{"formula": "BaAu2S2", "sg": "I41/amd, tetragonal", "xc": "r2SCAN + spin-orbit coupling", "spin-orbit-induced spin splitting in the valence band [meV]": 0.00, "valence-band spin-splitting coefficient α [eV Å]": 0.00, "conduction-electron spin splitting [meV]": 0.00, "spin-splitting coefficient αCB [eV Å]": 0.00}
{"formula": "C10H9Cl2N3O5", "sg": "P-1, triclinic", "xc": "r2SCAN + spin-orbit coupling", "spin-orbit-induced spin splitting in the valence band [meV]": 0.00, "valence-band spin-splitting coefficient α [eV Å]": 0.00, "conduction-electron spin splitting [meV]": 0.00, "spin-splitting coefficient αCB [eV Å]": 0.00}
{"formula": "Zr2NiRuBi2", "sg": "I-42d", "xc": "r2SCAN + spin-orbit coupling", "spin-orbit-induced spin splitting in the valence band [meV]": 6, "valence-band spin-splitting coefficient α [eV Å]": 0.22, "conduction-electron spin splitting [meV]": 0.00}
{"formula": "β-GeS2", "sg": "P21/c", "xc": "r2SCAN + spin-orbit coupling", "spin-orbit-induced spin splitting in the valence band [meV]": 0.00, "valence-band spin-splitting coefficient α [eV Å]": 0.00, "conduction-electron spin splitting [meV]": 0.00, "spin-splitting coefficient αCB [eV Å]": 0.00}
{"formula": "Tl2MgSnSe4", "sg": "I-42m, tetragonal", "xc": "r2SCAN + spin-orbit coupling", "spin-orbit-induced spin splitting in the valence band [meV]": 0.00, "conduction-electron spin splitting [meV]": 0.00, "spin-splitting coefficient αCB [eV Å]": 0.16}
{"formula": "C12H12NO2P", "sg": "P21, monoclinic", "xc": "r2SCAN + spin-orbit coupling", "spin-orbit-induced spin splitting in the valence band [meV]": 2, "conduction-electron spin splitting [meV]": 0.00}
{"formula": "In4Br7", "sg": "R-3m, rhombohedral", "xc": "r2SCAN + spin-orbit coupling", "spin-orbit-induced spin splitting in the valence band [meV]": 0.00, "valence-band spin-splitting coefficient α [eV Å]": 0.00, "conduction-electron spin splitting [meV]": 0.00, "spin-splitting coefficient αCB [eV Å]": 0.00}
{"formula": "K2AgPS4", "sg": "P-1, triclinic", "xc": "r2SCAN + spin-orbit coupling", "spin-orbit-induced spin splitting in the valence band [meV]": 0.00, "valence-band spin-splitting coefficient α [eV Å]": 0.00, "conduction-electron spin splitting [meV]": 0.00, "spin-splitting coefficient αCB [eV Å]": 0.00}
{"formula": "Hg2GeS4", "sg": "I-4, tetragonal", "xc": "r2SCAN + spin-orbit coupling", "spin-orbit-induced spin splitting in the valence band [meV]": 2, "conduction-electron spin splitting [meV]": 0.00, "spin-splitting coefficient αCB [eV Å]": 0.05}
{"formula": "HfTiO4 (hafnium titanate)", "sg": "P21212, orthorhombic", "xc": "r2SCAN + spin-orbit coupling", "spin-orbit-induced spin splitting in the valence band [meV]": 0.00, "conduction-electron spin splitting [meV]": 0.00}
{"formula": "HgGaAlSe2S2", "sg": "C2, monoclinic", "xc": "r2SCAN + spin-orbit coupling", "spin-orbit-induced spin splitting in the valence band [meV]": 0.00, "valence-band spin-splitting coefficient α [eV Å]": 0.25, "conduction-electron spin splitting [meV]": 0.00, "spin-splitting coefficient αCB [eV Å]": 0.21}
{"formula": "RaYAgS3", "sg": "C2/m", "xc": "r2SCAN + spin-orbit coupling", "spin-orbit-induced spin splitting in the valence band [meV]": 0.00, "valence-band spin-splitting coefficient α [eV Å]": 0.00, "conduction-electron spin splitting [meV]": 0.00, "spin-splitting coefficient αCB [eV Å]": 0.00}